First-principles data

We ran r2SCAN+rVV10 on C4H6N4O [P21/c] and found that its distance to the next valence band is 0.00 eV.
We ran r2SCAN+rVV10 on C13H10FNO [P-1] and found that its distance to the next valence band is 0.01 eV.
We ran r2SCAN+rVV10 on K2CaGeCl6 [R3] and found that its distance to the next valence band is 1.27 eV.
When Ba2PbO3 [P-1] is calculated with r²SCAN, the distance to the next valence band is 0.03 eV.
We ran r²SCAN on LaBSe3 [Pna21] and found that its distance to the next valence band is 0.00 eV.
We ran r2SCAN+rVV10 on K2TlAsCl6 [R3] and found that its distance to the next valence band is 1.68 eV.
When SrPdP2O7 [Imma] is calculated with r²SCAN, the distance to the next valence band is 1.05 eV.
We ran r²SCAN on ordered Mg0.5Zn0.5S [P3m1] and found that its distance to the next valence band is 0.00 eV.
When C26H20O4 [P-1] is calculated with r2SCAN+rVV10, the distance to the next valence band is 0.00 eV.
When C6H24I2N4O2 [P21/c] is calculated with r2SCAN+rVV10, the distance to the next valence band is 0.00 eV.
When half-Heusler TaCoSn is calculated with r²SCAN, the distance to the next valence band is 0.00 eV.
When monoclinic Na4P4O12·4H2O is calculated with r²SCAN, the distance to the next valence band is 0.00 eV.
When C6H10Cl2N2O [P-1] is calculated with r2SCAN+rVV10, the distance to the next valence band is 0.00 eV.
When Na4Br3Cl [Pm-3m] is calculated with r2SCAN+rVV10, the distance to the next valence band is 0.00 eV.
When Nd(SeO3)Cl [Pnma] is calculated with r²SCAN, the distance to the next valence band is 0.00 eV.
When Ba(ClO3)2 [Fdd2] is calculated with r²SCAN, the distance to the next valence band is 0.00 eV.